Calculated properties

1. Sn2CdBeAs4 (space group I-4): r2SCAN+rVV10 mean atoms-in-molecules (AIM) basin volume for Be 2.8 Å3, mean atoms-in-molecules (AIM) basin volume for Cd 22.3 Å3, mean atoms-in-molecules (AIM) basin volume for Sn 24.6 Å3, mean atoms-in-molecules (AIM) basin volume for As 31.1 Å3
2. LaZr2Fe9 (space group R-3m): r²SCAN E_form -0.05 eV atom⁻¹
3. CaLaCu (space group Cmcm): r²SCAN C11 41.8 GPa, C12 16.9 GPa, C13 21.0 GPa, C22 29.9 GPa, C23 30.0 GPa, C33 46.4 GPa
4. Mn8Hf3Sc (space group Cm): r²SCAN electronic density of states at the Fermi level N(EF) 0.64 per eV per atom
5. Ga3Pd2Sc3 (space group P-62m): r²SCAN electronic density of states at the Fermi level N(EF) 0.56 per eV per atom
6. IrHf6Se2 (space group P-62m): r²SCAN L* value 80, a* (CIELAB colour) 2, yellowness (b*) 2, C* value in CIELAB color space 3
7. C15H17BrN2O4 (space group P21): r2SCAN+rVV10 average C Bader charge 0.40 e, average H Bader charge 0.09 e, average O Bader charge -1.22 e, average N Bader charge -1.29 e, average Br Bader charge -0.16 e
8. PbTeO4 (space group C2/c): r²SCAN incompressibility 97 GPa
9. InNaTe2 (space group I4/mcm): r2SCAN+rVV10 in-plane (ab) hole effective mass 0.47 m_0, m*h,∥c 1.7 m_0
10. IrDyF7 (space group P21): r²SCAN total magnetic moment without the 4f contribution 1 μB per formula unit, magnetization μ₀M without 4f moments 0.091 T
11. FeLa7Br12 (space group R-3): r2SCAN+rVV10 electron mass m* in the basal (ab) plane 3.2 m_0, me* along c 10 m_0
12. Ti8GaGe2 (space group C2/m): r²SCAN incompressibility 114 GPa